Computed values

When an O atom (bonded to 2 In, 1 Ga and 1 Zn at 1.87 to 2.22 Å) in amorphous InGaZnO4 of low density (4.75 g/cm³) (defect-free, quenched sample 4) is calculated with HSE06 on r²SCAN geometries (remark: such values missed their lab check; a learned potential made the glass), the C_Q (e²qQ/h) of ¹⁷O is -2.35 MHz.